Simulation summary

* WOI₄ (space group No. 87): vdW-DF2 (remark: without LO-TO splitting) top zone-centre optical mode 442 1/cm